[Ce(SO4)(OH)(H2O)6]⁰(aq), dodecahedral, doublet, ligand bound by 1 sulfuryl O; ligand, in any protonation state: sulfate; B3LYP-D4/C-PCM with 12 explicit outer waters; mean bond length from Ce to the ligand's sulfuryl O: 2.472 Å; average Ce–OH bond length: 2.424 angstrom; mean cerium–oxygen distance for inner-sphere water ligands: 2.615 angstrom; number of hydrogen bonds accepted from the solute by outer-shell water molecules: 9; count of accepted hydrogen bonds from outer-sphere water: 10